DFT results

Formula	Case	Theory	Remark	E_B(Co 2p3/2) − E_B(substrate Co 2p3/2) [eV]
clean Co(0001) surface	surface Co atom (bonded to 9 Co, and to O of the adsorbate; 0.1 Å above the adsorbate-free surface's top heavy atom; one of 3 alike) beside adsorbed atomic O, coverage 1.19 per nm²	PBEsol ΔSCF on r2SCAN+rVV10 geometries	about the mean of a spin-split line	0.00